Relaxed structures from a DFT study of Co substituting for Si at the coincidence interface of tetragonal WSi2(110) with Si-terminated 3C-SiC(111)

They can include metastable forms and reference structures, such as a clean host or a free molecule. Learned potentials proposed many of the starting structures, and made any amorphous part.

A periodic cell (CoSi53W27, net moment 2.2 μB), relaxed in r2SCAN:
81
Lattice="9.6348 0 0 0 9.6348 0 4.8174 4.8174 11.7056" pbc="T T T"
W 3.208 3.212 -0.001
W 6.422 3.212 -0.001
W 3.209 6.425 -0.001
W 6.423 6.426 -0.001
Si 1.529 1.532 1.319
Si 8.103 1.531 1.318
Si 4.815 1.602 1.294
Si 1.598 4.819 1.294
Si 4.815 4.819 1.292
Si 8.032 4.819 1.294
Si 4.815 8.036 1.294
Si 1.529 8.106 1.318
Si 8.101 8.105 1.318
Si 3.203 3.206 2.603
Si 6.428 3.206 2.602
Si 9.632 3.178 2.615
Si 3.203 6.432 2.602
Si 6.428 6.432 2.603
Si 9.633 6.46 2.615
Si 3.175 9.636 2.615
Si 6.456 9.637 2.615
Co 9.632 9.636 2.585
W 1.633 1.637 3.929
W 4.814 1.608 3.904
W 7.996 1.639 3.93
W 4.815 4.819 3.899
W 8.026 4.82 3.904
W 11.239 4.818 3.904
W 1.635 8 3.929
W 4.816 8.03 3.904
W 7.998 8.001 3.929
Si 9.632 9.637 5.129
Si 3.213 3.217 5.193
Si 6.418 3.217 5.193
Si 9.633 3.213 5.195
Si 3.213 6.421 5.193
Si 6.418 6.421 5.193
Si 9.633 6.425 5.195
Si 3.21 9.636 5.195
Si 6.421 9.636 5.195
Si 4.816 4.819 6.514
Si 8.027 4.819 6.515
Si 11.238 4.819 6.515
Si 4.815 8.031 6.515
Si 8.031 8.034 6.512
Si 11.235 8.034 6.512
Si 4.816 11.242 6.515
Si 8.031 11.238 6.512
Si 11.235 11.239 6.512
W 6.423 3.211 7.801
W 9.633 3.214 7.808
W 12.842 3.211 7.801
W 6.423 6.427 7.801
W 9.633 6.424 7.808
W 12.842 6.427 7.801
W 6.42 9.636 7.808
W 9.633 9.636 7.795
W 12.845 9.636 7.808
Si 4.815 4.819 9.085
Si 8.026 4.819 9.095
Si 11.239 4.819 9.095
Si 4.815 8.03 9.095
Si 8.027 8.031 9.095
Si 11.238 8.031 9.095
Si 4.815 11.243 9.095
Si 8.027 11.242 9.095
Si 11.238 11.242 9.095
Si 6.427 6.431 10.416
Si 9.633 6.426 10.42
Si 12.839 6.431 10.417
Si 6.423 9.636 10.42
Si 9.633 9.636 10.421
Si 12.843 9.636 10.42
Si 6.427 12.842 10.416
Si 9.633 12.846 10.42
Si 12.838 12.842 10.416
W 4.816 4.818 11.619
W 8.034 4.819 11.703
W 11.231 4.819 11.703
W 14.45 8.038 11.703
W 4.815 11.234 11.703

A periodic cell (C36CoSi83W24, net moment 1 μB), relaxed in r2SCAN with the first 30 atoms held:
144
Lattice="9.0288 0 0 4.4595 7.8506 0 -0.4558 -0.2653 24.1476" pbc="T T T"
Si -0.055 -0.036 20.827
Si 7.448 2.585 20.827
Si 1.467 2.605 20.884
Si 4.468 2.589 20.877
Si 2.936 5.221 20.877
Si 5.922 5.197 20.877
Si 2.953 -0.04 21.004
Si 5.972 -0.029 20.993
Si 8.93 5.203 21.004
C 8.975 1.719 21.373
C 4.418 4.322 21.438
C 2.96 1.753 21.627
C 5.986 1.76 21.574
C 7.391 4.273 21.568
C 10.493 4.323 21.627
C 5.844 6.931 21.568
C 8.92 6.942 21.581
C 11.993 6.951 21.574
Si 8.912 1.683 23.246
Si 4.374 4.296 23.319
Si 4.36 1.635 23.593
W 6.633 2.965 23.634
Si 11.082 5.598 23.593
W 4.332 6.918 23.634
Si 2.108 0.339 23.692
Si 6.671 0.378 23.738
W 2.113 2.98 23.669
Si 8.842 4.28 23.692
Si 6.616 5.601 23.697
W 8.863 6.909 23.809
Si 1.434 -0.02 1.744
Si 1.454 2.597 1.693
Si 5.959 2.609 1.724
Si 3.679 3.892 1.689
Si 8.198 3.871 1.745
Si 3.69 6.508 1.724
W 3.711 1.28 1.802
W 8.226 1.283 1.81
W 5.936 5.205 1.786
W 10.452 5.21 1.802
Si 8.185 6.514 1.81
Si 10.441 7.828 1.809
Si 2.592 0.634 4.024
Si 7.116 0.638 4.031
Si 4.827 1.933 4.026
Si 9.344 1.934 4.03
W 2.567 3.245 4.035
W 7.08 3.246 4.04
Si 4.819 4.555 4.014
Si 9.339 4.556 4.024
Si 7.051 5.854 4.022
Si 11.572 5.857 4.026
W 4.797 7.168 4.04
W 9.314 7.172 4.063
Si 1.456 -0.026 6.299
Si 5.974 -0.028 6.333
W 3.716 1.279 6.301
W 8.225 1.283 6.299
Si 1.446 2.592 6.292
Si 5.965 2.592 6.295
Si 3.681 3.893 6.289
Si 8.203 3.893 6.299
W 5.945 5.211 6.284
W 10.454 5.214 6.301
Si 3.678 6.522 6.295
Si 8.204 6.526 6.307
W 2.565 3.244 8.507
W 7.08 3.237 8.533
Si 4.801 4.545 8.517
Si 7.082 5.873 8.542
W 4.789 7.173 8.533
Si 7.132 0.647 8.628
Si 2.587 0.656 8.577
Si 4.824 1.93 8.617
Si 9.372 1.951 8.636
Si 9.354 4.541 8.577
Si 11.567 5.857 8.617
W 9.331 7.182 8.626
W 5.943 5.21 10.642
Si 1.479 -0.031 10.744
Si 3.654 3.878 10.744
Si 8.21 3.917 10.744
W 3.671 1.327 10.862
W 8.3 1.327 10.855
Si 5.968 2.654 10.864
W 10.473 5.152 10.861
Si 3.733 6.495 10.864
Si 8.153 6.497 10.876
Si 5.985 -0.02 11.021
Co 1.421 2.578 11.079
Si 5.94 5.208 13.165
Si -0.081 0.02 13.291
Si 3.031 0.036 13.305
Si 4.405 2.511 13.271
Si 7.484 2.535 13.291
Si 2.837 5.206 13.271
Si 9.035 5.233 13.305
Si 5.978 -0.025 13.371
Si 1.435 2.586 13.384
C 4.41 4.318 13.826
C 7.475 4.332 13.856
C 5.937 6.976 13.856
C 5.954 1.722 13.963
C 8.973 1.718 14.044
C 11.944 6.942 13.963
C 8.944 6.957 14
C 2.933 1.724 14.06
C 10.454 4.314 14.06
Si 5.955 1.718 15.848
Si 4.427 4.327 15.761
Si 7.462 4.336 15.795
Si 11.941 6.945 15.848
Si 5.933 6.962 15.795
Si 2.949 1.719 15.911
Si 8.971 1.717 15.906
Si 10.458 4.331 15.911
Si 8.937 6.952 15.874
C 5.941 3.474 16.428
C 4.432 6.065 16.428
C 1.452 0.832 16.513
C 4.464 0.837 16.524
C 7.454 0.834 16.489
C 2.954 3.47 16.502
C 8.946 3.467 16.513
C 7.431 6.076 16.474
C 10.439 6.083 16.524
Si 5.943 3.466 18.329
Si 4.427 6.071 18.329
Si 1.454 0.838 18.387
Si 4.46 0.828 18.415
Si 7.455 0.835 18.366
Si 2.951 3.468 18.371
Si 8.953 3.466 18.387
Si 7.435 6.078 18.391
Si 10.43 6.085 18.415
C -0.058 -0.042 18.96
C 1.453 2.597 19
C 4.452 2.578 19
C 7.441 2.586 18.96
C 2.918 5.213 19
C 5.93 5.202 18.988
C 2.944 -0.03 19.072
C 5.974 -0.027 19.075
C 8.934 5.191 19.072

A periodic cell (C36CoSi83W24, net moment 1.5 μB), relaxed in r2SCAN with the first 30 atoms held:
144
Lattice="9.0288 0 0 4.4595 7.8506 0 -0.4558 -0.2653 24.1476" pbc="T T T"
Si -0.055 -0.036 20.827
Si 7.448 2.585 20.827
Si 1.467 2.605 20.884
Si 4.468 2.589 20.877
Si 2.936 5.221 20.877
Si 5.922 5.197 20.877
Si 2.953 -0.04 21.004
Si 5.972 -0.029 20.993
Si 8.93 5.203 21.004
C 8.975 1.719 21.373
C 4.418 4.322 21.438
C 2.96 1.753 21.627
C 5.986 1.76 21.574
C 7.391 4.273 21.568
C 10.493 4.323 21.627
C 5.844 6.931 21.568
C 8.92 6.942 21.581
C 11.993 6.951 21.574
Si 8.912 1.683 23.246
Si 4.374 4.296 23.319
Si 4.36 1.635 23.593
W 6.633 2.965 23.634
Si 11.082 5.598 23.593
W 4.332 6.918 23.634
Si 2.108 0.339 23.692
Si 6.671 0.378 23.738
W 2.113 2.98 23.669
Si 8.842 4.28 23.692
Si 6.616 5.601 23.697
W 8.863 6.909 23.809
Si 5.955 2.607 1.726
Si 10.479 2.596 1.695
Si 3.674 3.889 1.694
Si 8.193 3.87 1.747
Si 3.686 6.507 1.726
Si 5.889 7.829 1.747
W 3.707 1.278 1.804
W 8.222 1.282 1.812
W 5.931 5.203 1.788
W 10.448 5.208 1.804
Si 8.18 6.513 1.811
Si 10.437 7.826 1.811
Si 2.584 0.632 4.03
Si 7.109 0.635 4.03
Si 4.817 1.93 4.037
Si 9.338 1.932 4.039
W 2.558 3.242 4.04
W 7.072 3.242 4.044
Si 4.809 4.552 4.017
Si 9.329 4.553 4.028
Si 7.041 5.852 4.025
Si 11.564 5.855 4.03
W 4.789 7.166 4.045
W 9.305 7.168 4.066
Si 1.449 -0.026 6.31
Si 5.961 -0.028 6.319
W 3.697 1.283 6.31
W 8.213 1.279 6.301
Si 1.438 2.588 6.317
Si 5.952 2.589 6.305
Si 3.667 3.886 6.296
Si 8.191 3.893 6.303
W 5.926 5.203 6.284
W 10.443 5.201 6.304
Si 3.664 6.515 6.306
Si 8.186 6.524 6.316
W 7.064 3.242 8.531
Si 4.787 4.54 8.533
Si 7.052 5.885 8.542
W 4.783 7.162 8.516
Si 7.099 0.637 8.621
Si 4.806 1.925 8.608
Si 9.337 1.915 8.625
W 2.534 3.24 8.581
Si 9.321 4.553 8.596
Si 11.558 5.861 8.606
W 9.318 7.171 8.577
Si 2.548 0.615 8.667
W 5.935 5.196 10.646
W 3.702 1.299 10.845
W 8.19 1.314 10.783
Si 5.942 2.635 10.838
Si 3.682 3.907 10.806
Si 8.166 3.913 10.803
Si 8.113 6.517 10.784
Si 3.763 6.553 10.804
W 10.45 5.197 10.86
Si 5.97 -0.018 11.009
Si 1.41 2.572 10.978
Co 1.431 0.051 11.105
Si 5.96 5.192 13.18
Si -0.027 0.013 13.265
Si 3.006 0.04 13.291
Si 4.418 2.519 13.261
Si 7.5 2.542 13.253
Si 2.845 5.218 13.262
Si 9.061 5.233 13.287
Si 5.989 -0.013 13.354
Si 1.475 2.628 13.465
C 4.417 4.321 13.83
C 5.97 1.733 13.948
C 7.5 4.328 13.858
C 5.952 6.949 13.894
C 11.967 6.959 13.942
C 8.999 1.726 14.002
C 8.944 6.966 13.974
C 2.954 1.728 14.063
C 10.475 4.343 14.093
Si 5.966 1.726 15.835
Si 4.435 4.331 15.764
Si 7.477 4.337 15.793
Si 5.944 6.953 15.809
Si 11.954 6.952 15.832
Si 2.966 1.724 15.916
Si 8.987 1.724 15.887
Si 10.473 4.346 15.93
Si 8.942 6.957 15.857
C 5.952 3.478 16.426
C 4.436 6.068 16.433
C 1.463 0.833 16.506
C 4.478 0.841 16.519
C 7.469 0.844 16.474
C 2.966 3.474 16.511
C 8.96 3.469 16.512
C 7.446 6.075 16.479
C 10.449 6.1 16.523
Si 5.949 3.468 18.327
Si 4.43 6.073 18.33
Si 1.46 0.84 18.383
Si 4.468 0.83 18.411
Si 7.464 0.84 18.358
Si 2.958 3.47 18.375
Si 8.96 3.467 18.386
Si 7.443 6.079 18.391
Si 10.435 6.093 18.413
C -0.053 -0.039 18.958
C 1.459 2.597 19.002
C 4.458 2.579 19.001
C 7.447 2.588 18.959
C 2.921 5.215 19.002
C 5.935 5.205 18.988
C 2.951 -0.028 19.07
C 5.982 -0.022 19.075
C 8.942 5.192 19.072

A periodic cell (C36CoSi83W24, net moment 1 μB), relaxed in r2SCAN with the first 30 atoms held:
144
Lattice="9.0288 0 0 4.4595 7.8506 0 -0.4558 -0.2653 24.1476" pbc="T T T"
Si -0.055 -0.036 20.827
Si 7.448 2.585 20.827
Si 1.467 2.605 20.884
Si 4.468 2.589 20.877
Si 2.936 5.221 20.877
Si 5.922 5.197 20.877
Si 2.953 -0.04 21.004
Si 5.972 -0.029 20.993
Si 8.93 5.203 21.004
C 8.975 1.719 21.373
C 4.418 4.322 21.438
C 2.96 1.753 21.627
C 5.986 1.76 21.574
C 7.391 4.273 21.568
C 10.493 4.323 21.627
C 5.844 6.931 21.568
C 8.92 6.942 21.581
C 11.993 6.951 21.574
Si 8.912 1.683 23.246
Si 4.374 4.296 23.319
Si 4.36 1.635 23.593
W 6.633 2.965 23.634
Si 11.082 5.598 23.593
W 4.332 6.918 23.634
Si 2.108 0.339 23.692
Si 6.671 0.378 23.738
W 2.113 2.98 23.669
Si 8.842 4.28 23.692
Si 6.616 5.601 23.697
W 8.863 6.909 23.809
Si 5.956 2.607 1.722
Si 10.481 2.596 1.692
Si 3.675 3.889 1.69
Si 8.195 3.869 1.744
Si 3.686 6.507 1.722
Si 5.89 7.829 1.744
W 3.708 1.279 1.8
W 8.225 1.282 1.809
W 5.93 5.202 1.782
W 10.45 5.207 1.8
Si 8.181 6.512 1.807
Si 10.439 7.827 1.806
Si 2.586 0.631 4.021
Si 7.114 0.636 4.021
Si 4.822 1.93 4.024
Si 9.342 1.932 4.036
W 2.561 3.241 4.035
W 7.075 3.244 4.037
Si 4.81 4.55 4.013
Si 9.333 4.552 4.021
Si 7.041 5.849 4.016
Si 11.567 5.854 4.024
W 4.792 7.165 4.036
W 9.307 7.168 4.056
Si 1.451 -0.031 6.294
Si 5.973 -0.028 6.297
W 3.697 1.288 6.297
W 8.223 1.281 6.292
Si 1.445 2.592 6.318
Si 5.958 2.587 6.295
Si 3.667 3.885 6.294
Si 8.197 3.892 6.294
W 5.925 5.199 6.281
W 10.452 5.194 6.296
Si 3.67 6.519 6.295
Si 8.187 6.516 6.288
W 7.082 3.244 8.525
Si 4.789 4.538 8.537
Si 7.07 5.866 8.526
W 4.796 7.171 8.525
W 9.31 7.17 8.493
Si 2.591 0.631 8.602
Si 7.077 0.615 8.623
Si 4.835 1.907 8.582
Si 9.317 1.918 8.616
W 2.537 3.227 8.626
Si 9.335 4.556 8.602
Si 11.553 5.877 8.582
W 5.937 5.206 10.648
Si 1.464 -0.067 10.819
W 3.772 1.225 10.848
W 8.13 1.227 10.839
Si 5.952 2.622 10.78
Si 8.171 3.921 10.819
W 10.435 5.29 10.848
Si 3.698 6.495 10.781
Si 8.203 6.525 10.757
Si 3.682 3.894 10.852
Co 6.006 -0.009 10.985
Si 1.439 2.588 11.095
Si 5.954 5.216 13.175
Si -0.067 0.029 13.294
Si 5.992 -0.017 13.262
Si 3.037 0.06 13.301
Si 4.404 2.522 13.287
Si 7.499 2.542 13.294
Si 2.847 5.199 13.287
Si 9.059 5.226 13.302
Si 1.457 2.598 13.463
C 4.426 4.326 13.847
C 5.962 1.723 13.945
C 7.49 4.337 13.865
C 11.949 6.948 13.945
C 5.949 6.986 13.865
C 8.958 6.964 13.972
C 2.948 1.732 14.09
C 8.984 1.724 14.052
C 10.469 4.323 14.09
Si 5.96 1.72 15.838
Si 4.437 4.333 15.774
Si 7.472 4.34 15.8
Si 11.946 6.948 15.838
Si 5.942 6.968 15.799
Si 2.962 1.724 15.93
Si 8.979 1.721 15.913
Si 10.468 4.339 15.93
Si 8.945 6.957 15.856
C 5.95 3.475 16.43
C 4.438 6.073 16.43
C 1.459 0.836 16.521
C 4.475 0.837 16.526
C 7.461 0.838 16.484
C 2.965 3.476 16.517
C 8.954 3.471 16.521
C 7.44 6.081 16.473
C 10.445 6.092 16.526
Si 5.948 3.466 18.329
Si 4.43 6.075 18.329
Si 1.458 0.84 18.391
Si 4.467 0.828 18.415
Si 7.459 0.837 18.364
Si 2.957 3.471 18.379
Si 8.957 3.468 18.391
Si 7.441 6.081 18.389
Si 10.433 6.09 18.415
C -0.055 -0.04 18.962
C 1.458 2.599 19.005
C 4.457 2.578 19.003
C 7.445 2.586 18.962
C 2.921 5.217 19.003
C 5.934 5.204 18.987
C 2.949 -0.028 19.074
C 5.979 -0.025 19.079
C 8.939 5.193 19.074

A periodic cell (C36CoSi83W24, net moment 2.5 μB), relaxed in r2SCAN with the first 30 atoms held:
144
Lattice="9.0288 0 0 4.4595 7.8506 0 -0.4558 -0.2653 24.1476" pbc="T T T"
Si -0.055 -0.036 20.827
Si 7.448 2.585 20.827
Si 1.467 2.605 20.884
Si 4.468 2.589 20.877
Si 2.936 5.221 20.877
Si 5.922 5.197 20.877
Si 2.953 -0.04 21.004
Si 5.972 -0.029 20.993
Si 8.93 5.203 21.004
C 8.975 1.719 21.373
C 4.418 4.322 21.438
C 2.96 1.753 21.627
C 5.986 1.76 21.574
C 7.391 4.273 21.568
C 10.493 4.323 21.627
C 5.844 6.931 21.568
C 8.92 6.942 21.581
C 11.993 6.951 21.574
Si 8.912 1.683 23.246
Si 4.374 4.296 23.319
Si 4.36 1.635 23.593
W 6.633 2.965 23.634
Si 11.082 5.598 23.593
W 4.332 6.918 23.634
Si 2.108 0.339 23.692
Si 6.671 0.378 23.738
W 2.113 2.98 23.669
Si 8.842 4.28 23.692
Si 6.616 5.601 23.697
W 8.863 6.909 23.809
Si 1.453 2.596 1.695
Si 5.957 2.608 1.726
Si 3.677 3.89 1.691
Si 8.196 3.87 1.747
Si 3.688 6.507 1.726
Si 5.892 7.83 1.746
W 3.709 1.278 1.804
W 8.225 1.282 1.811
W 5.933 5.203 1.787
W 10.45 5.208 1.803
Si 8.182 6.512 1.811
Si 10.44 7.826 1.811
Si 2.589 0.63 4.027
Si 7.113 0.634 4.032
Si 4.824 1.931 4.029
Si 9.343 1.932 4.037
W 2.564 3.242 4.039
W 7.077 3.242 4.041
Si 4.815 4.552 4.02
Si 9.334 4.553 4.027
Si 7.047 5.851 4.025
Si 11.569 5.854 4.029
W 4.793 7.166 4.041
W 9.31 7.168 4.066
Si 1.456 -0.033 6.305
Si 5.972 -0.03 6.333
W 3.709 1.277 6.301
W 8.224 1.28 6.298
Si 1.445 2.59 6.307
Si 5.96 2.588 6.3
Si 3.673 3.886 6.298
Si 8.199 3.895 6.305
W 5.934 5.203 6.283
W 10.45 5.206 6.301
Si 3.673 6.516 6.3
Si 8.194 6.518 6.319
W 7.08 3.231 8.522
Si 4.803 4.544 8.527
W 4.786 7.172 8.522
Si 2.6 0.623 8.597
Si 7.104 0.628 8.639
Si 4.824 1.933 8.604
Si 9.343 1.931 8.627
W 2.555 3.236 8.556
Si 9.335 4.564 8.597
Si 7.091 5.875 8.572
Si 11.572 5.851 8.603
W 9.318 7.172 8.577
W 5.937 5.204 10.653
Si 1.489 -0.066 10.762
W 3.708 1.31 10.822
W 8.217 1.276 10.806
Si 5.969 2.625 10.834
Si 3.688 3.895 10.804
Si 8.188 3.939 10.763
W 10.479 5.189 10.821
Si 3.71 6.505 10.834
Si 5.921 -0.061 11.029
Si 1.444 2.589 11.013
Co 8.165 6.501 11.162
Si 5.949 5.213 13.183
Si -0.062 0.022 13.268
Si 3.032 -0.006 13.305
Si 4.422 2.521 13.257
Si 7.495 2.551 13.269
Si 2.853 5.216 13.256
Si 8.999 5.255 13.305
Si 5.994 -0.015 13.375
Si 1.468 2.605 13.421
C 4.414 4.32 13.829
C 7.471 4.332 13.886
C 5.934 6.972 13.886
C 2.955 1.712 14.038
C 5.968 1.733 13.958
C 8.992 1.729 14.013
C 10.454 4.34 14.038
C 11.961 6.948 13.958
C 8.963 6.967 14.03
Si 5.961 1.724 15.843
Si 4.431 4.33 15.764
Si 7.461 4.336 15.805
Si 11.949 6.947 15.843
Si 5.933 6.961 15.805
Si 2.963 1.714 15.9
Si 8.982 1.724 15.889
Si 10.46 4.345 15.9
Si 8.942 6.955 15.891
C 5.941 3.475 16.437
C 4.434 6.065 16.437
C 1.459 0.836 16.507
C 4.473 0.842 16.53
C 7.465 0.841 16.479
C 2.954 3.47 16.489
C 8.954 3.471 16.507
C 7.433 6.077 16.485
C 10.448 6.088 16.53
Si 5.944 3.467 18.332
Si 4.428 6.071 18.332
Si 1.458 0.841 18.383
Si 4.464 0.831 18.417
Si 7.461 0.838 18.361
Si 2.951 3.468 18.365
Si 8.957 3.468 18.383
Si 7.437 6.079 18.395
Si 10.434 6.086 18.417
C -0.055 -0.041 18.959
C 1.455 2.598 19
C 4.452 2.58 19.002
C 7.444 2.587 18.959
C 2.92 5.212 19.002
C 5.932 5.203 18.992
C 2.947 -0.028 19.073
C 5.979 -0.024 19.075
C 8.938 5.192 19.073

A periodic cell (C36CoSi83W24, net moment 1.5 μB), relaxed in r2SCAN with the first 30 atoms held:
144
Lattice="9.0288 0 0 4.4595 7.8506 0 -0.4558 -0.2653 24.1476" pbc="T T T"
Si -0.055 -0.036 20.827
Si 7.448 2.585 20.827
Si 1.467 2.605 20.884
Si 4.468 2.589 20.877
Si 2.936 5.221 20.877
Si 5.922 5.197 20.877
Si 2.953 -0.04 21.004
Si 5.972 -0.029 20.993
Si 8.93 5.203 21.004
C 8.975 1.719 21.373
C 4.418 4.322 21.438
C 2.96 1.753 21.627
C 5.986 1.76 21.574
C 7.391 4.273 21.568
C 10.493 4.323 21.627
C 5.844 6.931 21.568
C 8.92 6.942 21.581
C 11.993 6.951 21.574
Si 8.912 1.683 23.246
Si 4.374 4.296 23.319
Si 4.36 1.635 23.593
W 6.633 2.965 23.634
Si 11.082 5.598 23.593
W 4.332 6.918 23.634
Si 2.108 0.339 23.692
Si 6.671 0.378 23.738
W 2.113 2.98 23.669
Si 8.842 4.28 23.692
Si 6.616 5.601 23.697
W 8.863 6.909 23.809
Si 1.451 2.592 1.694
Si 5.956 2.604 1.725
Si 3.675 3.887 1.691
Si 8.195 3.866 1.746
Si 3.686 6.503 1.724
Si 5.89 7.825 1.746
W 3.708 1.275 1.802
W 8.223 1.278 1.81
W 5.931 5.199 1.785
W 10.449 5.204 1.802
Si 8.182 6.509 1.81
Si 10.439 7.823 1.809
Si 2.586 0.624 4.025
Si 7.111 0.627 4.029
Si 4.823 1.925 4.028
Si 9.34 1.925 4.036
W 2.561 3.235 4.035
W 7.075 3.235 4.04
Si 4.81 4.545 4.015
Si 9.333 4.546 4.029
Si 7.043 5.843 4.021
Si 11.566 5.848 4.029
W 4.791 7.159 4.04
W 9.307 7.162 4.062
Si 1.453 -0.04 6.303
Si 5.969 -0.041 6.325
W 3.703 1.276 6.296
W 8.218 1.27 6.296
Si 1.44 2.582 6.303
Si 5.955 2.579 6.301
Si 3.668 3.882 6.3
Si 8.195 3.882 6.304
W 5.933 5.192 6.277
W 10.447 5.193 6.3
Si 3.664 6.506 6.301
Si 8.192 6.51 6.306
W 7.074 3.228 8.529
Si 4.779 4.543 8.528
Si 7.075 5.849 8.538
W 4.794 7.143 8.502
Si 2.58 0.616 8.588
Si 7.107 0.599 8.637
Si 4.823 1.913 8.607
Si 9.329 1.915 8.611
W 2.541 3.211 8.561
Si 9.339 4.541 8.593
Si 11.579 5.866 8.644
W 9.308 7.164 8.561
W 5.932 5.189 10.643
Si 1.401 -0.085 10.758
W 3.703 1.261 10.831
W 8.204 1.271 10.789
Si 5.96 2.608 10.835
Si 3.704 3.892 10.753
Si 8.185 3.9 10.801
W 10.454 5.2 10.828
Si 8.166 6.487 10.839
Si 5.992 -0.043 11.036
Si 1.432 2.57 11.034
Co 3.661 6.522 11.136
Si 5.962 5.213 13.178
Si -0.076 -0.02 13.272
Si 3.026 0.054 13.288
Si 4.41 2.537 13.272
Si 7.491 2.548 13.262
Si 2.907 5.259 13.286
Si 9.042 5.251 13.289
Si 5.971 -0.008 13.394
Si 1.456 2.613 13.422
C 4.438 4.331 13.86
C 7.497 4.336 13.855
C 5.951 6.976 13.876
C 5.96 1.745 13.96
C 8.981 1.714 13.998
C 10.485 4.353 14.033
C 8.937 6.969 14.001
C 11.935 6.972 14.011
C 2.942 1.741 14.061
Si 5.962 1.732 15.848
Si 4.444 4.338 15.777
Si 7.475 4.343 15.795
Si 5.944 6.966 15.8
Si 2.959 1.73 15.91
Si 8.978 1.72 15.881
Si 10.476 4.354 15.899
Si 8.939 6.96 15.873
Si 11.944 6.959 15.873
C 5.955 3.483 16.438
C 4.44 6.076 16.442
C 1.458 0.841 16.506
C 4.471 0.847 16.524
C 7.463 0.852 16.493
C 2.964 3.482 16.503
C 8.965 3.473 16.493
C 7.439 6.08 16.482
C 10.441 6.094 16.535
Si 5.951 3.471 18.333
Si 4.432 6.077 18.334
Si 1.458 0.844 18.382
Si 4.465 0.834 18.413
Si 7.462 0.845 18.368
Si 2.956 3.475 18.371
Si 8.963 3.47 18.377
Si 7.44 6.081 18.393
Si 10.432 6.09 18.419
C -0.054 -0.036 18.962
C 1.459 2.601 19
C 4.457 2.583 19.001
C 7.45 2.593 18.961
C 2.922 5.218 19.003
C 5.935 5.207 18.994
C 2.948 -0.025 19.072
C 5.979 -0.021 19.077
C 8.939 5.192 19.074

A periodic cell (C36CoSi83W24, net moment 2 μB), relaxed in r2SCAN with the first 30 atoms held:
144
Lattice="9.0288 0 0 4.4595 7.8506 0 -0.4558 -0.2653 24.1476" pbc="T T T"
Si -0.055 -0.036 20.827
Si 7.448 2.585 20.827
Si 1.467 2.605 20.884
Si 4.468 2.589 20.877
Si 2.936 5.221 20.877
Si 5.922 5.197 20.877
Si 2.953 -0.04 21.004
Si 5.972 -0.029 20.993
Si 8.93 5.203 21.004
C 8.975 1.719 21.373
C 4.418 4.322 21.438
C 2.96 1.753 21.627
C 5.986 1.76 21.574
C 7.391 4.273 21.568
C 10.493 4.323 21.627
C 5.844 6.931 21.568
C 8.92 6.942 21.581
C 11.993 6.951 21.574
Si 8.912 1.683 23.246
Si 4.374 4.296 23.319
Si 4.36 1.635 23.593
W 6.633 2.965 23.634
Si 11.082 5.598 23.593
W 4.332 6.918 23.634
Si 2.108 0.339 23.692
Si 6.671 0.378 23.738
W 2.113 2.98 23.669
Si 8.842 4.28 23.692
Si 6.616 5.601 23.697
W 8.863 6.909 23.809
Si 1.454 2.597 1.696
Si 5.958 2.608 1.726
Si 3.678 3.891 1.692
Si 8.197 3.871 1.747
Si 3.689 6.508 1.726
Si 5.892 7.83 1.747
W 3.71 1.28 1.803
W 8.226 1.283 1.811
W 5.933 5.204 1.787
W 10.452 5.209 1.802
Si 8.183 6.513 1.811
Si 10.441 7.827 1.81
Si 2.59 0.633 4.027
Si 7.115 0.637 4.03
Si 4.826 1.934 4.03
Si 9.346 1.935 4.041
W 2.566 3.244 4.04
W 7.079 3.244 4.04
Si 4.815 4.553 4.021
Si 9.337 4.554 4.027
Si 7.046 5.852 4.027
Si 11.572 5.856 4.03
W 4.795 7.168 4.04
W 9.312 7.17 4.062
Si 1.456 -0.027 6.301
Si 5.975 -0.027 6.319
W 3.706 1.286 6.297
W 8.223 1.282 6.296
Si 1.449 2.594 6.327
Si 5.957 2.595 6.308
Si 3.679 3.892 6.313
Si 8.202 3.895 6.301
W 5.936 5.205 6.284
W 10.456 5.203 6.297
Si 3.676 6.514 6.308
Si 8.198 6.522 6.306
W 7.086 3.234 8.521
Si 7.075 5.868 8.532
W 4.789 7.179 8.521
Si 2.592 0.631 8.597
Si 7.108 0.632 8.634
Si 4.813 1.935 8.607
Si 9.352 1.939 8.633
W 2.552 3.236 8.561
Si 4.776 4.531 8.592
Si 9.336 4.557 8.597
Si 11.567 5.844 8.607
W 9.319 7.174 8.55
W 5.971 5.226 10.649
Si 1.457 -0.045 10.797
W 3.714 1.244 10.821
W 8.225 1.283 10.819
Si 5.931 2.654 10.784
Si 8.187 3.905 10.797
W 10.423 5.23 10.822
Si 3.715 6.461 10.784
Si 8.173 6.508 10.827
Si 5.978 -0.025 10.984
Si 1.532 2.642 11.049
Co 3.702 3.905 11.339
Si 5.972 5.226 13.171
Si -0.074 0.03 13.263
Si 5.973 -0.028 13.345
Si 3.036 0.053 13.288
Si 4.394 2.518 13.282
Si 7.496 2.536 13.263
Si 2.838 5.193 13.282
Si 9.053 5.229 13.288
Si 1.449 2.594 13.452
C 4.435 4.332 13.834
C 5.955 1.727 13.938
C 7.49 4.331 13.857
C 11.95 6.941 13.938
C 5.943 6.989 13.857
C 8.973 1.718 14.044
C 8.943 6.956 13.987
C 2.942 1.726 14.085
C 10.46 4.321 14.085
Si 5.956 1.72 15.833
Si 4.433 4.331 15.772
Si 7.469 4.337 15.792
Si 11.944 6.945 15.833
Si 5.937 6.968 15.791
Si 2.956 1.718 15.925
Si 8.972 1.717 15.904
Si 10.46 4.337 15.925
Si 8.938 6.953 15.863
C 5.946 3.473 16.426
C 4.435 6.07 16.426
C 1.453 0.834 16.518
C 4.471 0.836 16.525
C 7.454 0.834 16.48
C 2.961 3.474 16.509
C 8.949 3.467 16.518
C 7.433 6.077 16.472
C 10.442 6.09 16.525
Si 5.945 3.465 18.327
Si 4.427 6.073 18.327
Si 1.455 0.839 18.388
Si 4.464 0.827 18.414
Si 7.455 0.835 18.361
Si 2.954 3.47 18.375
Si 8.954 3.466 18.387
Si 7.437 6.079 18.388
Si 10.431 6.088 18.414
C -0.058 -0.041 18.96
C 1.455 2.598 19.003
C 4.454 2.578 19.002
C 7.442 2.585 18.96
C 2.919 5.215 19.002
C 5.931 5.203 18.987
C 2.946 -0.03 19.073
C 5.976 -0.026 19.078
C 8.936 5.192 19.073
